Simulation summary

amorphous SiO2 surface carrying 4.1 × 10¹⁴ OH/cm², band of the O-H stretch of hydrogen-bonded OH bonded to Si (the lower in wavenumber of 2 such; one mode per cell) at the reacting site before the step O-SiHCl2* + H2O → O-SiHCl(OH)* + HCl (earlier: SiHCl3 binds at O-H and loses Cl as HCl), in-plane cell area of 1.5 nm² / PBEsol (remark: not checked against measurements; one small patch, and a learned potential made the glass) / integrated IR absorption intensity per cell, polarised along the surface normal 0.0 km/mol
clean Si(111)-2×2 with adatoms, band of the wag of PH2 bonded to Si (one mode per cell) at the reacting site after the step PH3(g) → PH2* + H* (at an adatom and the nearest rest atom (bare Si and bare Si)), in-plane cell area of 1.5 nm² / PBEsol (remark: not checked against measurements; the product may have lower forms) / integrated IR absorption intensity per cell, polarised along the surface normal 0.1 km/mol